Computed values

We ran PBE on orthorhombic CsPbBr3 [Pnma, No. 62] ((001) in-plane biaxial strain of +1.2%) and found that its strain energy per atom is 0.763 meV/atom and its average in-plane stress (tensile positive) is 0.247 GPa.
We ran MACE-MPA-0 (machine-learned potential) on CsICl2 [R-3m, No. 166] (under +1.5% shear between [0001] and [1-100]) and found that its strain energy per atom is 0.104 meV/atom and its shearing stress is 0.057 GPa.
We ran SevenNet-l3i5 (machine-learned potential) on HfZrO4 [P21/m] (+6.75% shear strain between [100] and [010]) and found that its strain energy per atom is 7.794 meV/atom and its shearing stress is 3.038 GPa.
We ran PET-MAD-S 1.6 (machine-learned potential) on Ti2CSn MAX phase [P63/mmc, No. 194] (under +6.75% shear between [0001] and [1-100]) and found that its strain energy per atom is 18.49 meV/atom and its shearing stress is 5.713 GPa.
We ran PET-OMat-S (machine-learned potential) on RhNiCu [I4mm, No. 107] ((001) in-plane biaxial strain of +2%) and found that its strain energy per atom is 4.667 meV/atom and its average in-plane stress (tensile positive) is 2.727 GPa.
When CoAl [R-3m] (-1.5% uniaxial strain along [11-20]) is calculated with SevenNet-0 (machine-learned potential), the strain energy per atom is 0.947 meV/atom and the uniaxial stress σ (positive in tension) is -1.687 GPa.
We ran PBEsol on a 2D slab of Hf2TiSe6 (uniaxial strain of +1% in the sheet plane, transverse to the shortest primitive vector) and found that its strain energy per atom is 0.599 meV/atom and its uniaxial stress (tension positive) is 0.588 N/m.
We ran PBEsol on ordered Al0.5Sc0.25In0.25N [P2/m, No. 10] (uniaxial strain ε = +0.8% along [001]) and found that its strain energy per atom is 0.751 meV/atom and its uniaxial stress σ (positive in tension) is 3.120 GPa.
We ran PET-OMat-S+D3(BJ) (machine-learned potential) on WSeS [P-3m1, No. 164] (uniaxial strain ε = +1.2% along [1-100]) and found that its strain energy per atom is 1.622 meV/atom and its uniaxial stress σ (positive in tension) is 2.310 GPa.
When Y2SiGeO7 [Cm, No. 8] (uniaxial strain ε = -2% along [010]) is calculated with MACE-MPA-0 (machine-learned potential), the strain energy per atom is 1.482 meV/atom and the uniaxial stress σ (positive in tension) is -1.681 GPa.
We ran PET-OMAD-S (machine-learned potential) on Pb6S3SeTe2 [C2/m, No. 12] ((100) in-plane biaxial strain of -1%) and found that its strain energy per atom is 1.576 meV/atom and its average in-plane stress (tensile positive) is -0.898 GPa.
We ran vdW-DF-C09 on ordered In0.5Ga0.5Se0.75Te0.25 [Fmm2, No. 42] (under +1.8% shear between [010] and [001]) and found that its strain energy per atom is 0.369 meV/atom and its shearing stress is 0.264 GPa.